DFT results

We ran two-component LDA on Fe2Co3Ge (P-3m1) (vacancy: Co2) and found that its positron lifetime in the perfect crystal is 99 ps and its share of the positron within 2 Å of the missing Co2 is 81 %.
We ran r²SCAN, with the LDA for the positron on Ti2Ni3Be (P63/mmc) (vacancy: Ti) and found that its positron lifetime in the perfect crystal is 110 ps and its share of the positron within 2 Å of the missing Ti is 83 %.
We ran r²SCAN, with the LDA for the positron on Li2ZrN2 (P-3m1) (vacancy: N) and found that its positron lifetime in the perfect crystal is 158 ps and its share of the positron within 2 Å of the missing N is 15 %.
We ran r²SCAN, with the LDA for the positron on orthorhombic tantalum(V) nitride (vacancy: N3) and found that its positron lifetime in the perfect crystal is 199 ps and its share of the positron within 2 Å of the missing N3 is 2 %.